r²SCAN run on (001)-oriented rock-salt RbF surface [Fm-3m], slab thickness = 11.5 Å finished: ionization potential = 6.0 eV
GGA-PBE run on (11-20)-oriented hexagonal ordered Na1.5Li1.5Bi surface [P-6m2], slab thickness = 7.8 Å finished: ionization potential = 3.7 eV
GGA-PBE run on (001)-oriented cristobalite-type GeO2 surface [P41212], slab thickness = 11.0 Å finished: ionization potential = 8.1 eV
HSE06@PBE run on (11-20)-oriented trigonal LaYO3 surface [P3m1], slab thickness = 7.6 Å finished: ionization potential = 5.4 eV
DFT-LDA run on (10-10)-oriented AlN surface, slab thickness = 10.8 Å finished: ionization potential = 5.9 eV [measured: AlN (P63mc): ionisation energy = 9.5 eV (air-exposed epitaxial film, unchanged after sputter and anneal, synchrotron ARUPS)]
GGA-PBEsol run on LiCl, film, in (110) orientation,, roughly 7 Å in thickness, outermost Li sites occupied by Na finished: ionization potential = 6.0 eV
r²SCAN run on TiAlN2 [P3m1], (11-20) surface, 6.3 Å film finished: ionization potential = 3.6 eV
GGA-PBE run on (110)-oriented thortveitite-type In2Si2O7 surface, slab thickness = 5.2 Å finished: ionization potential = 7.2 eV
GGA-PBEsol run on (010)-oriented orthorhombic ordered Sn0.5Ge0.5N surface [Ima2], slab thickness = 7.7 Å finished: ionization potential = 4.7 eV
rev-vdW-DF2 run on litharge (PbO), 2D sheet, 3-layer finished: ionization potential = 4.4 eV
DFT-LDA run on rhombohedral GeCrTe3 [R-3], 2D sheet, number of layers: 1 finished: ionization potential = 5.2 eV
HSE06@PBE run on (10-10)-oriented trigonal Na2LiGa3S3Se3 surface [P31m], slab thickness = 11.1 Å (remark: doubtful: the cells may differ in a second way, such as a distortion that only some of them made, so their differences needn't come from the stated change) finished: ionization potential = 6.7 eV
r²SCAN run on (11-20)-oriented rhombohedral ordered Ga0.2Al0.8Sb surface [R3m], slab thickness = 8.7 Å finished: ionization potential = 5.0 eV
GGA-PBEsol run on (001)-oriented monoclinic HfO2 surface, slab thickness = 10.3 Å finished: ionization potential = 7.1 eV
GGA-PBEsol run on (010)-oriented monoclinic ordered Ge0.5Si0.5O2 surface [Pc], slab thickness = 21.2 Å finished: ionization potential = 7.9 eV
GGA-PBEsol run on (11-20)-oriented rhombohedral MgCd3ZnTe5 surface [R3m], slab thickness = 9.0 Å finished: ionization potential = 5.4 eV
r2SCAN+rVV10 run on (100)-oriented orthorhombic HInO2 surface [Pmn21], slab thickness = 6.7 Å finished: ionization potential = 6.9 eV
r²SCAN run on (11-20)-oriented rhombohedral ordered PbSe0.5Te0.5 surface [R-3m], slab thickness = 9.0 Å finished: ionization potential = 5.0 eV
revTPSS run on (11-20)-oriented trigonal GeSi5 surface [P3m1], H-terminated 7.8 Å slab finished: ionization potential = 4.8 eV
GGA-PBEsol run on (110)-oriented cubic Cs2NaScI6 surface [Fm-3m], slab thickness = 8.4 Å finished: ionization potential = 5.8 eV
HSE run on (0001)-oriented rh-In2O3 surface, slab thickness = 7.3 Å finished: ionization potential = 7.8 eV [measured: In2O3 (Ia-3): ionisation energy = 8.15 eV]
HSE06@PBE run on Hf3S4Se2 [Cm], sheet, 1 layer finished: ionization potential = 6.4 eV
PBE+D3(BJ) run on Al2O3 [Pbcn], (010) surface, 7.2 Å film finished: ionization potential = 6.3 eV
GGA-PBEsol run on (100)-oriented monoclinic InGaO3 surface [C2/m], slab thickness = 6.4 Å finished: ionization potential = 6.8 eV
revTPSS run on (11-20)-oriented rhombohedral InAlPSb surface [R3m], slab thickness = 8.5 Å finished: ionization potential = 5.1 eV
HSE06@PBE run on (110)-oriented cubic C surface [Fd-3m], H-terminated 15.1 Å slab finished: ionization potential = 3.5 eV
DFT-LDA run on monoclinic BiSbS3 [C2/m], 2D sheet, number of layers: 1 finished: ionization potential = 6.4 eV
HSE06@PBE run on (110)-oriented rock-salt PbSe surface [Fm-3m], slab thickness = 13.1 Å finished: ionization potential = 5.0 eV
rev-vdW-DF2 run on pyrochroite H2MnO2 [P-3m1], sheet, 2 layers (remark: not the ground state) finished: ionization potential = 2.1 eV
GGA-PBEsol run on (001)-oriented rock-salt AgCl surface, slab thickness = 5.4 Å finished: ionization potential = 5.7 eV [measured: AgCl (Fm-3m): ionisation energy = 7.55 eV (UPS)]
DFT-LDA run on (101)-oriented tetragonal SrCu2S2 surface [I4/mmm], slab thickness = 10.7 Å finished: ionization potential = 4.7 eV
rSCAN run on (110)-oriented B2 CsI surface, slab thickness = 12.7 Å finished: ionization potential = 5.2 eV [measured: CsI (Pm-3m): ionisation energy = 6.45 eV (photoelectric threshold)]